Calculated properties

Task: estimate the DFT-LDA result for a bismuth atom occupying a niobium lattice site in Cr3Si-type Nb3Al (1 in 24) (remark: doubtful: it includes the strain energy of another functional's geometry).
Answer: substitution energy 0.5 eV

Q: What does r²SCAN+D3(BJ)-ATM give for a hafnium atom occupying a tantalum lattice site (site 2 of 2) in SrTa4O11 (space group P6322) (1 in 8)?
A: The substitution energy is 1.0 eV.

Task: estimate the optPBE-vdW result for a manganese atom occupying a copper lattice site in stannite-type Cu2HgSnSe4 (1 in 8) (remark: doubtful: it includes the strain energy of another functional's geometry).
Answer: substitution energy -0.1 eV

Task: estimate the OFR2 result for Sb substituting for Ge (site 2 of 5) in Sn2Ge5 (space group P-1) (1 in 20) (remark: doubtful: it includes the strain energy of another functional's geometry).
Answer: substitution energy 0.5 eV